Computed values

Calculations on GePtS2Te2 (P-3m1) with vdW-DF-C09 yield a cell volume per atom of 21.7 Å^3/atom.